First-principles data

- Na at an Zr site in a-Ni50Zr50, mean across local environments, one per site: DFT (r2SCAN) (remark: not checked against measurements; a learned potential made the glass; only 1 site gave a value; sites were chosen for an easy hop of the host's atom) E_bind to an adjacent Zr vacancy (> 0 for attraction) 0.14 eV, E_m (hop into adjacent Zr vacancy) 0.08 eV
- Si at an Zr site in a-ZrB2, mean across local environments, one per site: PBEsol on r2SCAN geometries (remark: not checked against measurements; a learned potential made the glass; some hops differ from the host atom's; sites were chosen for an easy hop of the host's atom) E_bind to an adjacent Zr vacancy (> 0 for attraction) 0.24 eV
- Sn at an Zr site in a-Zr41Si11N48, mean across local environments, one per site: RPBE on r2SCAN geometries (remark: not checked against measurements; a learned potential made the glass; some hops differ from the host atom's; sites were chosen for an easy hop of the host's atom) E_bind to an adjacent Zr vacancy (> 0 for attraction) 0.20 eV